Formula & Symmetry & Theory & net magnetic moment μ [μB/atom] \\
\hline
Pt7Sn3Se12 & P3m1 & HSE & 0.00 \\
Mg9Se8I2 & P-3m1 & r²SCAN & 0.00 \\
Li$_2$In & Cmcm & r²SCAN & 0.00 \\
K$_2$CaGe$_2$Te$_2$O$_{12}$ & R$\bar{3}$ & HSE06+D3 & 0.00 \\
Li$_2$Lu$_5$H$_2$Te$_6$ & P$\bar{3}$m1 & r²SCAN & 0.00 \\
Na$_5$Sn & F$\bar{4}$3m & r²SCAN & 0.00 \\
AgSc(CO$_3$)$_2$ & R$\bar{3}$ & r²SCAN+D4 & 0.00 \\
KHgSb & P63/mmc & optB86b-vdW & 0.00 \\
BaPdH$_3$ & I4/mcm & GGA-PBEsol & 0.00 \\
Li3TaO4 & C2/m & r²SCAN & 0.00 \\
In$_3$AsSe$_2$S & Amm2 & HSE06+D3 & 0.00 \\
KVO2(OH)2 & Fdd2 & r²SCAN & 0.00 \\